Computed values

Calculations on AlIn3Ga2P2Sb4 in C2 with PBE0 (remark: doubtful: it includes the strain energy of another functional's geometry) yield a ΔH_mix relative to In2GaPSb2 (I-4m2) and Al2GaPSb2 (I-4m2) of 0.033 meV atom⁻¹.